Calculated properties

As_Ge at film site 17 of the a-Ti0.50(Si,Ge)0.50/Si0.5Ge0.5 contact (wide sample 3, neighbors: 5 Ti, 1 Ge, 3 Si) | HSE06+SOC | segregation energy with respect to a bulk site: -1.34 eV | electron barrier height shift: -0.0126 eV
Ru (10-11) GB + 2 B (interstitial, sites 1 and 3) | LDA (Quantum ESPRESSO, on a learned potential's structure) | segregation energy per point defect: -1.36 eV